When rhombohedral Li₂VNbO₆ in R3̄ is calculated with DFT-PBE (remark: doubtful), the electron band mass is 0.57 m₀. When a sheet of Ti2SSe3 (on the lattice of Sn2SSe3) is calculated with RPBE, the electron band mass is 1.01 m₀. We ran DFT-PBE on monoclinic NbS₂Cl₂ in C2/m (uniaxial strain ∥ [001]: -3.6%, transverse dimensions constant) (remark: doubtful) and found that its electron band mass is 0.85 m₀. We ran mBJ on Ti5SiN8 in F-43m (+2% biaxial strain in the (001) plane) and found that its electron band mass is 0.45 m₀. When a sheet of PbTiBr6 (+3.2% uniaxial strain along a shortest lattice vector) is calculated with DFT (LDA) (remark: doubtful), the electron band mass is 2.16 m₀. When Pb2WMoO8 in I-4 (+3% biaxial strain in the (100) plane, other dimensions held) is calculated with optB88-vdW (remark: doubtful), the electron band mass is 1.14 m₀. When trigonal Zr₃S₂Se₄ in P3̄m1 (constrained to the Sn₃S₂Se₄ lattice) is calculated with r2SCAN+D3(BJ), the electron band mass is 0.56 m₀. When trigonal In₂GaAlN₄ in P3m1 (under biaxial strain of +0.8% in the (0001) plane) is calculated with DFT-PBEsol, the electron band mass is 0.09 m₀. When tetragonal PbZrO₂I₂ in P4mm is calculated with PBE+D3(BJ), the electron band mass is 0.86 m₀. We ran DFT-PBE on high quartz (SiO₂) and found that its electron band mass is 0.51 m₀. In the lab, SiO2 (amorphous) shows an electron mass of 0.5 m_e (film, tunnelling effective mass, thermally grown thin oxide, Fowler-Nordheim tunnelling). We ran DFT (r2SCAN) on rhombohedral InGaAl₃N₅ in R3m (under biaxial strain of +1% in the (0001) plane) and found that its electron band mass is 0.23 m₀. When 8H-SiC (under biaxial strain of +0.8% in the (101̄0) plane) is calculated with DFT-PBEsol, the electron band mass is 0.38 m₀. Experimentally, unstrained SiC (phase not stated) has an electron mass of 0.6 m_e (mean value). When hexagonal YSeH in P6̄m2 (under biaxial strain of +1.5% in the (0001) plane) is calculated with mBJ+SOC, the electron band mass is 0.32 m₀. We ran PBEsol+D3 on trigonal In₂AlN₃ in P3m1 (under biaxial strain of +1% in the (0001) plane) and found that its electron band mass is 0.08 m₀. When rhombohedral ordered GeSe₀.₄Te₀.₆ in R3̄m is calculated with TPSS (remark: doubtful), the electron band mass is 0.10 m₀. We ran PW91 on rhombohedral GaAlO₃ in R3c (under biaxial strain of +1% in the (0001) plane) and found that its electron band mass is 0.34 m₀.